Simulation summary

[r2SCAN+rVV10] In₂Se₂Te [R3̄m]: average volume per atom = 27.2 A^3/atom
[r2SCAN+rVV10] CGeNb₂ MAX phase: compression modulus = 211 GPa
[DFT (r2SCAN)] HfV3WOs [R3m]: heat of formation = -0.27 eV/atom
[DFT (r2SCAN)] Al₁₄Pd₃₂Ta₃Zr₉ [P4mm]: magnetization M = 0.00 μB per atom
[DFT (r2SCAN)] CaGaN [P4/nmm]: compression modulus = 84 GPa
[r2SCAN+rVV10] BaRuSbSc₂ [I4/mmm]: magnetization M = 0.00 μB per atom
[DFT (r2SCAN)] AsGaSSeZr₂ [P4̄m2]: volumetric mass density = 6.52 g/cc, decomposition energy ΔE_d (compound minus competing phases) = 2 meV per atom, cohesive energy = 5.07 eV/atom, DOS(E_F) = 0.13 per eV per atom
[DFT (r2SCAN)] Rh2Au2Hg2Cd3 [Cmmm]: magnetization M = 0.00 μB per atom
[DFT (r2SCAN)] Bi₂Rh₃Sc₂ [P4/mmm]: heat of formation = -0.65 eV/atom
[hybrid DFT (HSE06)] ferroelastic K₁.₅Na₀.₅SeO₄: calculated bandgap = 5.96 eV
[r2SCAN+rVV10] Al₃Br₂Li₅Se₆ [I4̄3m] (remark: with most of the surface rearranged): mean surface energy of the equilibrium morphology = 0.60 J m-2, surface area fraction of the dominant form on the equilibrium crystal shape = 45 %, flatness of the minimum-surface-energy crystal shape = 1, equilibrium crystal shape (ECS) elongation = 1, sphericity Ψ of the equilibrium particle shape = 0.94, nanoparticle formation energy (size 5 nm) = -1.252 eV/atom
[DFT (r2SCAN)] Ga₃S₁₁TeY₁₅ [P1]: volumetric mass density = 4.93 g/cc, decomposition energy ΔE_d (compound minus competing phases) = 20 meV per atom, cohesive energy = 5.44 eV/atom, DOS(E_F) = 0.30 per eV per atom
[DFT (r2SCAN)] Ca2Mg9Rh4 [I4/mmm], (112) surface: surface formation energy = 1.00 J m-2
[hybrid DFT (HSE06)] CFGdN₂ [Pnma]: calculated smallest valence-to-conduction band separation at the same k-point = 4.76 eV
[r2SCAN+rVV10] CdZnBe2S4 [Pc]: volumetric mass density = 3.79 g/cc, cohesive energy = 3.92 eV/atom
[r2SCANh] Bi₄Ge₆O₁₇Se [P1]: magnetization M = 0.00 μB per atom
[DFT (r2SCAN)] CaCu₉N₃Sr₃Zn₁₂ [P4mm]: volumetric mass density = 6.65 g/cc, decomposition energy ΔE_d (compound minus competing phases) = 78 meV per atom, cohesive energy = 2.90 eV/atom, DOS(E_F) = 0.28 per eV per atom
[DFT (r2SCAN)] RhSn₄Sr [Cmcm]: magnetization M = 0.00 μB per atom
[DFT (r2SCAN)] BrH₂Sc [P6̄m2]: calculated bandgap = 0.00 eV
[DFT (r2SCAN)] NdCu4P2 [R-3m]: heat of formation = -0.57 eV/atom
[r2SCAN+U] TaWO5 [C2/c]: compression modulus = 226 GPa
[DFT (r2SCAN)] (100)-oriented bilayer Ruddlesden–Popper Ir₂O₇Sr₃ surface [C2/c]: surface formation energy = 0.64 J m-2
[hybrid DFT (HSE06)] S₃Sc₂ [P1̄]: calculated smallest valence-to-conduction band separation at the same k-point = 2.62 eV; vs measured: S3Sc2 (Fddd): band gap 2.8 eV
[DFT (r2SCAN)] (213̄0)-oriented AuMnS₂ surface [P6₃/mmc]: surface formation energy = 0.43 J m-2